Simulation summary

With PBE+D3, we obtain for MgCdZnTe3 (P3m1, No. 156) a volume of 32 Å³ per atom.

Calculations on Y2ScAlO6 (P-6m2, No. 187) with PBEsol (remark: without LO-TO splitting) yield a highest zone-center phonon frequency of 825 cm⁻¹.

With PBEsol, we obtain for antiperovskite Fe3PdN (biaxial ε∥ = +1.5%, (001) plane) (remark: doubtful) an energy relative to the unstrained cell of 5.899 meV/atom.

With PET-MAD-S 1.6 (machine-learned potential), we obtain for PbHg4SeTe4 (R3m, No. 160) a volume of 37 Å³ per atom.